- Mg2SnSiP4 (I-4): PBEsol calculated electronic band gap 1.6 eV
- Sb2AsS2 (No. 12), carbon dopant on an arsenic site (C_As), 1 in 6: rev-vdW-DF2 (remark: doubtful: it includes the strain energy of another functional's geometry) substitutional energy 3.1 eV
- YZrAs (yttrium zirconium arsenide) (No. 139), neutral vacant zirconium site (Vac_Zr), 30-atom cell, from the pure elements: PBEsol energy of formation 0.9 eV
- intermetallic CoAl3 (No. 164): SevenNet-l3i5 (machine-learned potential) (remark: without LO-TO splitting) ω_max(Γ) 396 cm^-1
- ordered Mg0.5Cd0.5Se0.25Te0.75 (No. 160), mercury dopant on a cadmium site (Hg_Cd) (next to 4 Te), 1 in 8: MACE-MPA-0 (machine-learned potential) substitutional energy 0.6 eV
- Rb2LiVBr6 (rubidium lithium vanadium bromide) (No. 164), neutral vacant rubidium site (Va_Rb), 30-atom cell: LDA D(E) averaged from about 0.4 eV below to about 0.4 eV above E_F 0.414 states/eV per atom, spin polarisation near the Fermi level 99.96 %, total spin moment m_s of the cell 5 μB, maximum local spin moment 1.749 μB
- intermetallic TiNi2Sn (No. 225), tantalum dopant on a titanium site (Ta_Ti), 1 in 8: r2SCAN lattice constant a 6.077 Å, average nearest-neighbor distance at the 8-coordinate dopant site 2.612 Å, per-atom volume change ΔV/V_0 0.493 %
- intermetallic PdNiZnIn (No. 216), (110) surface plane, 4.3 Å film: vdW-DF-cx E_vac − E_F 4.5 eV
- Nb6C5N (P-31m): MS2 D(E) averaged from about 0.4 eV below to about 0.4 eV above E_F 0.423 states/eV per atom
- SrLaAgSTe2 (Cmcm), As substituting for Te, 1 in 12: r2SCAN lattice constant a 4.439 Å, b lattice parameter 14.56 Å, cell parameter along the c axis 10.97 Å, ⟨d_NN⟩ at the dopant site 2.604 Å, per-atom volume change ΔV/V_0 -1.207 %
- Na2CaZn2O4 (sodium calcium zinc oxide) (No. 12), neutral interstitial lithium atom (Li_i), 27-atom cell, from the pure elements: SCAN (remark: doubtful: it includes the strain energy of another functional's geometry) energy of formation 0.3 eV
- Pd3V2S8 (palladium vanadium sulfide) (No. 164), atomically thin sheet, 1 layer: GW (G0W0 from r²SCAN) calculated electronic band gap 3.5 eV
- ordered MgSn0.5Si0.5N2 (No. 17): DD-r²SCANH calculated max. energy gap near E_F 4.002 eV, calculated E_gap (HOMO-LUMO) 4.002 eV
- Zr3Ir2RhGa3 (P-62m), (10-10) surface, 6.2 Å film: HSE06 E_vac − E_F 3.7 eV
- Cu4ZrS4 (I-42m), (001) surface, 5.3 Å film: r2SCAN calculated min. direct gap 2.116 eV
- La2IrPt3Si4 (lanthanum iridium platinum silicide) (No. 115), neutral interstitial carbon atom (C_i), 40-atom cell, from the pure elements: r²SCAN-L (remark: doubtful: it includes the strain energy of another functional's geometry) energy of formation 2.6 eV